NbVO4 in C2/c, monoclinic
functional: r2SCAN+D3(BJ)-ATM
largest spin moment on one atom: 1.524 μB

Sn2Rh in I4/mcm, tetragonal, As atom occupying a Sn lattice site, 1 of 16 replaced
functional: r2SCAN
density of states within about 0.4 eV of the Fermi level: 0.370 states/eV per atom

Tl5ScS4 in C2/m, monoclinic, free-standing 2D crystal, 2-layer-thick film
functional: HSE06
electron effective mass: 0.36 m_e

Mo3WNbTa(001) surface in P2_1/m, monoclinic, film 8.5 angstroms in thickness
functional: HSE06
theoretical band gap: 0.0 eV

Au14MnMg in P4/mmm, tetragonal, neutral O interstitial, 32-atom supercell, referenced to the pure elements
functional: r2SCAN
remark: doubtful: the cell's symmetry or starting geometry may have kept it from a lower structure
formation energy: 1.1 eV

IrPtSi in F-43m, Bi substituting for Si, 1 in 8
functional: rev-vdW-DF2
density of states within about 0.4 eV of the Fermi level: 0.319 states/eV per atom

Si4C3Ge(110) surface in Pmc2_1, orthorhombic, film 8.6 angstroms in thickness
functional: HSE12
theoretical band gap: 1.9 eV

SnHgSe2 in R3m
functional: SevenNet-l3i5+D3(BJ) (machine-learned potential)
formation energy: -0.2 eV/atom